First-principles data

PET-OMAD-S (machine-learned potential) predicts that SnSi2Ge3 in Pmn21 has a V/N of 23.5 Å³/atom.
MACE-MPA-0+D3(BJ) (machine-learned potential) gives ordered Ga0.75Al0.25N in Cm, monoclinic a V/N of 11.2 Å³/atom.